DFT results

According to binary-encounter-Bethe (BEB) theory on Hartree-Fock orbitals with an ωB97M-V threshold, gaseous AlH(NCO) (name: hydrido(isocyanato)aluminium) (remark: not checked against measurements) has an electron-impact ionisation rate coefficient for Maxwellian electrons at kT = 2 eV of 3.9e-16 m³/s, an electron-impact ionisation rate coefficient for Maxwellian electrons at kT = 3 eV of 2.3e-15 m³/s, an electron-impact ionisation rate coefficient for Maxwellian electrons at kT = 5 eV of 1.2e-14 m³/s and an electron-impact ionisation rate coefficient for Maxwellian electrons at kT = 10 eV of 5.6e-14 m³/s.

According to r²SCAN+rVV10, Hf$_{0.5}$Zr$_{0.5}$O$_{2}$, tetragonal, S.G. P42/nmc, 6.25% of cation sites occupied by Ge (on a (001) polar-phase template at +1% epitaxial strain, in its own energetically favored orientation, one Hf$_{15}$Zr$_{15}$Ge$_{2}$O$_{64}$ quasirandom configuration) (remark: not checked against measurements; the tetragonal cell is distorted, and is tetragonal only on average) has a mean optical dielectric constant of 4.79.

At the r²SCAN with spin–orbit coupling + Boltzmann transport with a constant mean free path level, ThCr2Si2-type SrPd2Sb2 (I4/mmm) (r2SCAN structure) (remark: the same calculation in r2SCAN missed its lab check) shows an initial slope dρ_H/dB of the ordinary Hall resistivity for B ∥ a at 295 K (negative if electron-like) of 1.22 ×10⁻¹⁰ m³/C, an initial slope dρ_H/dB of the ordinary Hall resistivity at 295 K for B ∥ c (negative if electron-like) of -0.986 ×10⁻¹⁰ m³/C and a low-field ordinary Hall constant at 295 K, averaged over field directions (positive if hole-like) of 0.487 ×10⁻¹⁰ m³/C.

At the rev-vdW-DF2 level, an adlayer of atomic C on Ni(111) (0.85 nm² cell) (remark: the surface itself rearranges; at best metastable in rev-vdW-DF2; may be far too high, as forms that rebuild the surface were set aside) shows a φ (coverage 11.8 nm⁻²) of 5.29 eV and a Δq$_{Bader}$ per adsorbate (mean, negative for electron gain) at 11.8 nm⁻² of -0.72 e.

At the ωB97M-V/SMD//B3LYP-D4 with no outer waters and a literature proton hydration energy level, the reaction [Co(C$_{2}$H$_{3}$N$_{3}$)(H$_{2}$O)$_{5}$]³⁺ ⇌ [Co(C$_{2}$H$_{3}$N$_{3}$)(OH)(H$_{2}$O)$_{4}$]²⁺ + H⁺ in aqueous solution (ligand, in any protonation state: 1,2,4-triazole) (remark: this method missed its lab check; the method's mean absolute error on like measurements is 4.1 log units) shows a −log K$_{a}$ at 25 °C of -5.8 and a ΔG°_rxn(25 °C) of -33.2 kJ/mol.

At the r²SCAN level, wurtzite GaN alloyed with B at 4.17% of the cation sites ((0001) epitaxial film, +1% biaxial strain, alloy modeled by one Ga$_{46}$B$_{2}$N$_{48}$ SQS) (remark: not checked against measurements) shows a kt² of 1.7 %.

At the detailed balance with unit sticking on r²SCAN+rVV10//rev-vdW-DF2 level, Si-terminated hexagonal MoSi$_{2}$(10-11) with adsorbed CH$_{3}$C(CH$_{2}$)CH$_{3}$ (remark: the same calculation in rev-vdW-DF2 missed its lab check on binding energies) shows a lg(k$_{des}$/s⁻¹) at T = 200 °C of 2.4, a lg(k$_{des}$/s⁻¹) at T = 300 °C of 5.1 and a lg(k$_{des}$/s⁻¹) at T = 400 °C of 7.0.

At the HSE06-D3(BJ)//r²SCAN+rVV10 level, the reaction N-H* + PH3 → N-PH2* + H2 on amorphous Si$_{2}$N$_{2}$O functionalized with NH$_{2}$ at 1.7/nm², OH at 3.4/nm² and NH at 3.4/nm² (1.18 nm² of surface per supercell) (remark: r2SCAN+rVV10 missed its lab check on barriers; its edge-sharing tetrahedra may be unusually reactive; one patch of a glass that a learned potential made; the slab has a lower form) shows an E$_{TS}$ − E$_{IS}$, with the adsorbed state as initial state (IS) of 2.41 eV and an E$_{TS}$ − E(separated reactants) of 2.00 eV.

At the RPBE ΔSCF on r²SCAN+rVV10 geometries level, a Si atom (in C3H9Si; bonded to 3 C, and to 3 Mo of the surface) of the adsorbed product of the step SiMe3(NMe2) → SiMe3* + NMe2* on bare Mo(110) (coverage 0.89 per nm²) (remark: not checked against measurements; the product may have lower forms) shows a core-level Si 2p3/2 binding-energy shift (relative to Si bonded to N and 3 C in gaseous SiMe3(NMe2), after adding the adsorbate-free surface's work function) of -1.46 eV.

According to binary-encounter-Bethe (BEB) theory on Hartree-Fock orbitals with an ωB97M-V threshold, gaseous Sn(allyl)Cl3 (name: (allyl)trichlorotin) (remark: not checked against measurements) has an electron-impact ionisation rate coefficient for Maxwellian electrons at kT = 2 eV of 3.3e-16 m³/s, an electron-impact ionisation rate coefficient for Maxwellian electrons at kT = 3 eV of 3.1e-15 m³/s, an electron-impact ionisation rate coefficient for Maxwellian electrons at kT = 5 eV of 2.3e-14 m³/s and an electron-impact ionisation rate coefficient for Maxwellian electrons at kT = 10 eV of 1.3e-13 m³/s.

At the PBE0-D3(BJ)/SMD//B3LYP-D4 level, the aqueous-phase reaction of HF$_{2}$⁻ with Si(OH)$_{3}$-SiH$_{3}$ (Si cluster model) that breaks the Si-Si bond (4 extra explicit H2O, [etchant] = 1 M, associative alternative to the lowest pathway found) (remark: this method missed its lab check) shows an activation free energy at 25 °C (largest rise from the reactants or any earlier minimum) of 53.2 kJ/mol.

According to LAK + Boltzmann transport with a constant relaxation time, Pd$_{5}$As (C2/m, #12) (r2SCAN-relaxed structure, a < b < c) (remark: the same calculation in r2SCAN missed its lab check on Hall coefficients for a constant mean free path) has a low-field ordinary Hall constant at 295 K, averaged over field directions (positive if hole-like) of -1.06 ×10⁻¹⁰ m³/C.